First-principles data

Ti3Mo2Cu (P4/mmm); EAM (force field); volume: 16.0 Å³/atom
CrMo2W2N5 (P3m1), under uniaxial strain of +0.75% in the [0001] direction; r2SCAN meta-GGA; volume: 9.8 Å³/atom